Calculated properties

Task: estimate the DFT-r2SCAN result for Ti$_{3}$SbO$_{2}$ in #164 (at 9 GPa).
Answer: lattice constant a 3.032 angstrom, c lattice constant 9.230 angstrom, mass per unit volume 6.718 g cm⁻³, mean nearest-neighbour distance 2.231 angstrom, shortest O nearest-neighbour distance 2.089 angstrom and maximum distance from O to its first-shell neighbors 2.125 angstrom